With HSE06 hybrid DFT, we obtain for BaPtZn [P6$_{3}$/mmc] (remark: doubtful) an average DOS within approximately ±0.4 eV of the Fermi level of 0.321 states/eV per atom.